Calculated properties

With r2SCAN, we obtain for Rh segregant at the Σ3 (111)[1-10] STGB in bcc Mo (areal solute density 1/0.69 nm⁻²) (remark: this method missed its lab check) a min E_seg vs. substitutional solute in bulk Mo (E_seg < 0: segregation favored) of -1.39 eV. With PBEsol, we obtain for interfacial V in the Mo(110)/Ti-TiN(111) coincidence interface (Ti-terminated TiN) (1 solute per 0.98 nm², 14:13 surface unit cell match, twist angle 0.8°, TiN strain 0.2% and -2.7%) (remark: not checked against measurements; an idealized interface, with no sites tried inside the TiN) a min E_seg vs. substitutional solute in bulk Mo (E_seg < 0: segregation favored) of 0.06 eV.